Computed values

When TaZn8 (I4/mmm) is calculated with WC, the DOS near E_F (about ±0.2 eV) is 0.393 states/eV per atom.
When the (110) surface plane of Sn3AsTe2 (I4/mmm) (12.1 Å thin film) is calculated with r²SCAN (remark: doubtful), the DOS near E_F (about ±0.2 eV) is 0.414 states/eV per atom.
When Hf2TiCrN4 (I-4m2) is calculated with WC, the DOS near E_F (about ±0.2 eV) is 0.458 states/eV per atom, the spin polarization P close to the Fermi level is 26.01 % and the largest local magnetic moment (spin contribution) is 2.743 μB.
We ran r2SCAN+rVV10 on the (110) surface plane of RuCoNi (I4mm) (10.8 Å thin film) and found that its DOS near E_F (about ±0.2 eV) is 0.950 states/eV per atom, its spin polarization P close to the Fermi level is -17.48 % and its largest local magnetic moment (spin contribution) is 2.107 μB.
We ran GGA-PBEsol on the (110) surface plane of Y3ScIr4 (P4/mmm) (11.6 Å thin film) (remark: doubtful) and found that its DOS near E_F (about ±0.2 eV) is 0.827 states/eV per atom.
We ran HSE on the (001) surface plane of Rh8Sn (I4/mmm) (5.8 Å thin film) (remark: doubtful: the k-mesh, or the interpolation on it, may be too coarse) and found that its DOS near E_F (about ±0.2 eV) is 0.968 states/eV per atom.
We ran DFT-LDA on the (100) surface plane of Ta2NbGa2 (P4/mbm) (3.4 Å thin film) and found that its DOS near E_F (about ±0.2 eV) is 1.008 states/eV per atom.
We ran r²SCAN on the (101) surface plane of Ba3Ni2O6 (I4/mmm) (11.4 Å thin film) and found that its DOS near E_F (about ±0.2 eV) is 0.282 states/eV per atom, its spin polarization P close to the Fermi level is 7.63 % and its largest local magnetic moment (spin contribution) is 1.723 μB.